First-principles data

rev-vdW-DF2 gives NiPSe3 in C2/m (on the lattice of NiPS3) a density of states within about 0.2 eV of the Fermi energy of 0.436 states/eV per atom and a maximum local spin moment of 0.626 Bohr magnetons.

LDA gives rhombohedral Ag₃BO₃ in R32 ([0001] axis strained uniaxially by +1.2%) (remark: doubtful: the average over energy may be far from the value at the Fermi level itself, and can even change the other way) a density of states within about 0.2 eV of the Fermi energy of 0.235 states/eV per atom.

LDA gives orthorhombic VWO₄ in Cmmm a density of states within about 0.2 eV of the Fermi energy of 0.546 states/eV per atom.

r2SCAN+rVV10 predicts that cubic PdMn₃ in Pm3̄m (remark: not the ground state) has a density of states within about 0.2 eV of the Fermi energy of 1.230 states/eV per atom, an average Fermi velocity of 2.404 10⁵ m/s, a spin polarization near EF of 33.63 % and a maximum local spin moment of 3.102 Bohr magnetons.

PBEsol predicts that tetragonal FeNaAs in P4/nmm (+1.2% (001) biaxial strain) has a density of states within about 0.2 eV of the Fermi energy of 0.487 states/eV per atom, a strain energy per atom of 1.796 meV atom⁻¹ and an average in-plane stress (tensile positive) of 1.526 GPa.

PBE predicts that Ti2Ta2NbCo5 in P4/mmm (+3% biaxial strain in the (110) plane, other dimensions held) has a density of states within about 0.2 eV of the Fermi energy of 1.296 states/eV per atom and an average in-plane stress (tensile positive) of 11.10 GPa.

LDA gives RuNiGeSi in Pm (remark: doubtful) a density of states within about 0.2 eV of the Fermi energy of 0.270 states/eV per atom.

PBEsol gives TiSi2-type TiGe₂ (-2.25% (001) biaxial strain, out-of-plane dimension fixed) a density of states within about 0.2 eV of the Fermi energy of 0.360 states/eV per atom, a strain energy per atom of 16.35 meV atom⁻¹ and an average in-plane stress (tensile positive) of -7.295 GPa.

r2SCAN+D3(BJ) predicts that WTiSSe3 in P3m1 has a density of states within about 0.2 eV of the Fermi energy of 0.313 states/eV per atom.

LDA predicts that monoclinic Ir₃PdSiGe₃ in Pm (keeping the PdNi₃SiGe₃ lattice) has a density of states within about 0.2 eV of the Fermi energy of 0.293 states/eV per atom.

rSCAN predicts that monoclinic ordered Ga₀.₅Al₀.₅Sb in Cm has a density of states within about 0.2 eV of the Fermi energy of 0.364 states/eV per atom and an average Fermi velocity of 9.725 10⁵ m/s.

PBE gives SrHf7 in Pmm2 (+1.5% biaxial strain in the (001) plane) a density of states within about 0.2 eV of the Fermi energy of 0.891 states/eV per atom, a strain energy per atom of 5.535 meV atom⁻¹ and an average in-plane stress (tensile positive) of 2.402 GPa.

LDA gives monoclinic ordered Zr₀.₂₅Ti₀.₇₅Si in Pm (+1% (001) biaxial strain) a density of states within about 0.2 eV of the Fermi energy of 0.299 states/eV per atom, a strain energy per atom of 2.312 meV atom⁻¹ and an average in-plane stress (tensile positive) of 2.911 GPa.

PBEsol gives hexagonal MnAs in P6₃/mmc (keeping the MnSb lattice) a density of states within about 0.2 eV of the Fermi energy of 0.511 states/eV per atom, an average Fermi velocity of 4.643 10⁵ m/s, a spin polarization near EF of 8.85 % and a maximum local spin moment of 3.552 Bohr magnetons. Experimentally, unstrained MnAs (NiAs type, P63/mmc) has an ordered moment of 3.4 μB (for Mn).

PBE gives cubic GaBePt₂ in Fm3̄m a density of states within about 0.2 eV of the Fermi energy of 0.459 states/eV per atom and an average Fermi velocity of 7.331 10⁵ m/s.

revPBE predicts that α-WSi₂ ([110] axis strained uniaxially by +2.4%) has a density of states within about 0.2 eV of the Fermi energy of 0.091 states/eV per atom, a strain energy per atom of 10.55 meV atom⁻¹ and a uniaxial tensile stress (negative in compression) of 9.737 GPa.

revTPSS gives orthorhombic Sn₂TiKO₆ in Amm2 a density of states within about 0.2 eV of the Fermi energy of 0.209 states/eV per atom.

LDA predicts that cubic WTa in Pm3̄m has a density of states within about 0.2 eV of the Fermi energy of 0.657 states/eV per atom and an average Fermi velocity of 7.385 10⁵ m/s.

r²SCAN gives orthorhombic CuCo in Cmmm (20 GPa) a density of states within about 0.2 eV of the Fermi energy of 0.676 states/eV per atom, an average Fermi velocity of 4.298 10⁵ m/s, a spin polarization near EF of -59.84 % and a maximum local spin moment of 1.767 Bohr magnetons.

PBE predicts that MnCoNiGe in F-43m has a density of states within about 0.2 eV of the Fermi energy of 0.934 states/eV per atom, an average Fermi velocity of 2.879 10⁵ m/s, a spin polarization near EF of -46.10 % and a maximum local spin moment of 3.224 Bohr magnetons.

PBEsol predicts that rhombohedral Co₃WSi₄ in R3 has a density of states within about 0.2 eV of the Fermi energy of 0.743 states/eV per atom.

LDA gives hexagonal WN in P6₃mc a density of states within about 0.2 eV of the Fermi energy of 0.696 states/eV per atom and an average Fermi velocity of 3.899 10⁵ m/s.

LDA gives a 2D sheet of TiOCl (biaxial in-plane strain ε = +1.2%) a density of states within about 0.2 eV of the Fermi energy of 0.483 states/eV per atom, a strain energy per atom of 2.344 meV atom⁻¹ and an average in-plane stress σ2D (+ tensile, − compressive) of 1.644 N/m.

PBE predicts that rhombohedral ordered Zr₀.₅Ti₀.₅N in R3̄m has a density of states within about 0.2 eV of the Fermi energy of 0.407 states/eV per atom, an average Fermi velocity of 6.579 10⁵ m/s and an energy relative to the C2/m phase of -12.27 meV atom⁻¹.